{"compound": "wurtzite aluminum nitride", "system": "substitutional Ca impurity at the Al site paired with a substitutional Ca impurity at the Al site, in its lowest form at each charge", "method": "DFT-r2SCAN", "remark": "the spin is unsure; not checked against measurements", "V_rel (q = +1, E_F = VBM) [Å³]": 24.1, "Ω_rel for q = +1 with E_F at the conduction-band minimum [Å³]": 30.8, "gradient of formation energy against tensile biaxial strain, (001) plane, charge +1, p-type limit (E_F at VBM) [meV/%]": -488, "dE_f/dε for uniaxial stress ∥ [100] (ε > 0 in tension, q = +1, E_F = E_VBM, min. over orientations) [meV/%]": -191, "strain coefficient of the formation energy (tension positive) for uniaxial loading along [100] with free lateral relaxation, most positive over orientations, charge +1, Fermi level at E_V [meV/%]": -159}
{"compound": "α-quartz silica", "space_group": "P3221, trigonal", "system": "substitutional Al impurity at the Si site paired with H in an interstitial position, in its lowest form at each charge", "method": "DD-r2SCAN", "remark": "not checked against measurements", "relaxation volume ΔV_rel of the 0 charge state [Å³]": 11.1, "strain derivative of the formation energy in charge state 0 under tensile biaxial strain in the (001) plane [meV/%]": -53, "rate of change of the formation energy with uniaxial-stress tensile strain along [100], q = 0, lowest value over orientations [meV/%]": -40, "strain derivative of the defect formation energy for uniaxial stress along [100] (tensile strain positive), charge state 0, maximum over defect orientations [meV/%]": -5}
{"compound": "boron nitride", "space_group": "F-43m, cubic", "system": "substitutional Fe impurity at the B site paired with a B monovacancy, in the lowest form on its migration path", "method": "DFT-HSE06", "remark": "not checked against measurements", "V_rel (q = -3, E_F = VBM) [Å³]": 10.3, "Ω_rel for q = -3 with E_F at the conduction-band minimum [Å³]": 8.7}
{"compound": "monoclinic hafnium oxide", "system": "substitutional C impurity at the O site paired with a substitutional Sr impurity at the Hf site, in its lowest form at each charge", "method": "DFT-r2SCAN", "remark": "not checked against measurements", "V_rel (q = -2, E_F = VBM) [Å³]": 18.0, "Ω_rel for q = -2 with E_F at the conduction-band minimum [Å³]": 16.3, "gradient of formation energy against tensile biaxial strain, (001) plane, charge -2, p-type limit (E_F at VBM) [meV/%]": -331, "dE^f/dε under [100] uniaxial tension, charge state -2, E_F = E_V [meV/%]": -97}
{"compound": "zinc-blende gallium phosphide", "space_group": "F-43m, cubic", "system": "substitutional Cr impurity at the Ga site, in its lowest form at each charge", "method": "DD-r2SCAN", "remark": "not checked against measurements", "V_rel (q = -1, E_F = VBM) [Å³]": 2.8, "Ω_rel for q = -1 with E_F at the conduction-band minimum [Å³]": 5.6, "minimum dE_f/dε over defect orientations for biaxial tensile strain in the (001) plane, q = -1, E_F at the VBM [meV/%]": -82, "largest (most positive) strain derivative of the formation energy among defect orientations, (001) biaxial tension, charge state -1, Fermi level at the valence band maximum [meV/%]": 14, "dE_f/dε for uniaxial stress ∥ [110] (ε > 0 in tension, q = -1, E_F = E_VBM, min. over orientations) [meV/%]": -40, "strain coefficient of the formation energy (tension positive) for uniaxial loading along [110] with free lateral relaxation, most positive over orientations, charge -1, Fermi level at E_V [meV/%]": 7}
{"compound": "trinickel silicide", "space_group": "Pm-3m, cubic", "system": "V_Si–He complex, He next to 12 Ni", "method": "DFT-r2SCAN", "remark": "rough, from a coarse k-mesh", "relaxation volume [Å³]": 1.2}
{"compound": "zinc-blende gallium arsenide", "space_group": "F-43m, cubic", "system": "substitutional Se impurity at the As site paired with a Ga monovacancy, in its lowest form at each charge", "method": "DFT-r2SCAN", "V_rel (q = -1, E_F = VBM) [Å³]": -12.4, "Ω_rel for q = -1 with E_F at the conduction-band minimum [Å³]": -30.1, "minimum dE_f/dε over defect orientations for biaxial tensile strain in the (001) plane, q = -1, E_F at the VBM [meV/%]": 41, "largest (most positive) strain derivative of the formation energy among defect orientations, (001) biaxial tension, charge state -1, Fermi level at the valence band maximum [meV/%]": 76, "dE_f/dε for uniaxial stress ∥ [110] (ε > 0 in tension, q = -1, E_F = E_VBM, min. over orientations) [meV/%]": 11, "strain coefficient of the formation energy (tension positive) for uniaxial loading along [110] with free lateral relaxation, most positive over orientations, charge -1, Fermi level at E_V [meV/%]": 62}
{"compound": "4H-SiC", "space_group": "P63mc", "system": "Si on C's site next to interstitial O, in its lowest form at each charge", "method": "DFT-r2SCAN", "remark": "not checked against measurements", "V_rel (q = +2, E_F = VBM) [Å³]": 17.6, "Ω_rel for q = +2 with E_F at the conduction-band minimum [Å³]": 18.3, "gradient of formation energy against tensile biaxial strain, (001) plane, charge +2, p-type limit (E_F at VBM) [meV/%]": -413, "dE_f/dε for uniaxial stress ∥ [100] (ε > 0 in tension, q = +2, E_F = E_VBM, min. over orientations) [meV/%]": -280, "strain coefficient of the formation energy (tension positive) for uniaxial loading along [100] with free lateral relaxation, most positive over orientations, charge +2, Fermi level at E_V [meV/%]": 35}
{"compound": "Al5W", "space_group": "P6322, hexagonal", "system": "C in an interstitial position paired with an Al monovacancy, vacancy on the 6g Al site", "method": "DFT-r2SCAN", "ΔV_rel, 216-site supercell [Å³]": 3.3, "minimum interatomic distance between the defect atom and W [angstrom]": 1.96, "separation between the C defect and the vacancy center [angstrom]": 1.93}
{"compound": "wurtzite gallium nitride", "system": "substitutional Cd impurity at the Ga site paired with a substitutional Ge impurity at the Ga site, in its lowest form at each charge", "method": "HSEsol", "remark": "not checked against measurements", "V_rel (q = +1, E_F = VBM) [Å³]": 7.1, "Ω_rel for q = +1 with E_F at the conduction-band minimum [Å³]": 12.9, "gradient of formation energy against tensile biaxial strain, (001) plane, charge +1, p-type limit (E_F at VBM) [meV/%]": -148, "dE_f/dε for uniaxial stress ∥ [100] (ε > 0 in tension, q = +1, E_F = E_VBM, min. over orientations) [meV/%]": -86, "strain coefficient of the formation energy (tension positive) for uniaxial loading along [100] with free lateral relaxation, most positive over orientations, charge +1, Fermi level at E_V [meV/%]": -19}
{"compound": "zinc-blende AlAs", "space_group": "F-43m", "system": "Si on Al's site next to a vacancy of Al, in its lowest form at each charge", "method": "DFT-r2SCAN", "remark": "not checked against measurements", "V_rel (q = -2, E_F = VBM) [Å³]": -14.7, "Ω_rel for q = -2 with E_F at the conduction-band minimum [Å³]": -8.4, "minimum dE_f/dε over defect orientations for biaxial tensile strain in the (001) plane, q = -2, E_F at the VBM [meV/%]": 60, "largest (most positive) strain derivative of the formation energy among defect orientations, (001) biaxial tension, charge state -2, Fermi level at the valence band maximum [meV/%]": 79, "dE_f/dε for uniaxial stress ∥ [110] (ε > 0 in tension, q = -2, E_F = E_VBM, min. over orientations) [meV/%]": 26, "strain coefficient of the formation energy (tension positive) for uniaxial loading along [110] with free lateral relaxation, most positive over orientations, charge -2, Fermi level at E_V [meV/%]": 40}
{"compound": "zircon-type ZrSiO4", "system": "substitutional La impurity at the Zr site paired with a substitutional P impurity at the Si site, in its lowest form at each charge", "method": "HSEsol", "remark": "not checked against measurements", "V_rel (q = -2, E_F = VBM) [Å³]": 21.9, "Ω_rel for q = -2 with E_F at the conduction-band minimum [Å³]": 13.8, "gradient of formation energy against tensile biaxial strain, (001) plane, charge -2, p-type limit (E_F at VBM) [meV/%]": -346, "dE_f/dε for uniaxial stress ∥ [100] (ε > 0 in tension, q = -2, E_F = E_VBM, min. over orientations) [meV/%]": -165, "strain coefficient of the formation energy (tension positive) for uniaxial loading along [100] with free lateral relaxation, most positive over orientations, charge -2, Fermi level at E_V [meV/%]": -162}
{"compound": "tungsten", "space_group": "Im-3m, cubic", "system": "substitutional vanadium paired with a monovacancy, in the lowest form on its migration path", "method": "DFT-r2SCAN", "remark": "a rival form or path lies close; the same calculation in PBEsol missed its lab check", "relaxation volume [Å³]": -8.0}
{"compound": "sinoite (disilicon dinitride oxide)", "system": "Ni in an interstitial position, in the lowest form on its migration path", "method": "DD-r2SCAN", "remark": "a rival form or path lies close; not checked against measurements", "relaxation volume ΔV_rel of the 0 charge state [Å³]": -0.6}
{"compound": "cubic scandium oxide", "system": "H in an interstitial position, in the lowest form on its migration path", "method": "DFT-r2SCAN", "remark": "a rival form or path lies close; not checked against measurements", "V_rel (q = -1, E_F = VBM) [Å³]": 3.6, "Ω_rel for q = -1 with E_F at the conduction-band minimum [Å³]": 2.2}
{"compound": "theta-alumina", "system": "substitutional F impurity at the O site paired with a substitutional Hf impurity at the Al site, in its lowest form at each charge", "method": "DFT-r2SCAN", "remark": "not checked against measurements", "V_rel (q = -2, E_F = VBM) [Å³]": 17.5, "Ω_rel for q = -2 with E_F at the conduction-band minimum [Å³]": 3.1, "gradient of formation energy against tensile biaxial strain, (001) plane, charge -2, p-type limit (E_F at VBM) [meV/%]": -303, "dE^f/dε under [100] uniaxial tension, charge state -2, E_F = E_V [meV/%]": -127}